Simulation summary

MgPt2Si2 in C2/m was studied in r2SCAN meta-GGA, where its mean atomic volume equals 16.5 A^3/atom.
Within DFT (PBEsol), LiNbO3-type ZnTiO3 in R3c ((0001) biaxial strain, ε = -3%) is found to have a theoretical direct gap E_g,dir of 2.822 eV. Measurements on unstrained ZnTiO3 (R-3) find a band gap of 3.1 eV.
Within r2SCAN meta-GGA, V5Ru in Cmmm (-0.75% biaxial strain in the (100) plane) is found to have a minimum optical phonon frequency ω_min at the Γ point (imaginary modes negative) of 213.5 cm⁻¹.
ordered Ga2.5Al0.5As2Bi in P3m1 was studied in PET-OMAD-S (machine-learned potential), where its stiffness matrix element C44 equals 18.33 GPa, its Voigt-Reuss-Hill Poisson ratio ν_VRH equals 0.315, its longitudinal sound speed in the polycrystalline material equals 3.758 km/s, its polycrystalline transverse sound velocity equals 1.952 km/s and its elastic-constant Debye temperature T_D equals 221.0 K.
Within DFT-LDA, GaN in P42/mnm (remark: doubtful: it includes the strain energy of another functional's geometry) is found to have an energy difference ΔE with respect to the wurtzite phase of 62.43 meV/atom.
In2Al3P2Sb3 in R3m was studied in r2SCAN meta-GGA, where its formation energy per atom equals -0.30 eV atom⁻¹.
Within r2SCAN meta-GGA, KRhSSe in R3m is found to have a minimum optical phonon frequency ω_min at the Γ point (imaginary modes negative) of 102.8 cm⁻¹, an orientation-averaged phonon thermal conductivity at 300 K of 7.962 W/(m·K), a κ_L perpendicular to c at 300 K of 10.65 W/(m·K), a lattice thermal conductivity parallel to c (300 K) of 2.587 W/(m·K) and a direction-averaged lattice contribution to the thermal conductivity at 300 K with every element isotopically pure of 8.129 W/(m·K).
TaPdGe in P-6m2 was studied in RPA@r²SCAN, where its formation energy per atom equals -0.35 eV atom⁻¹.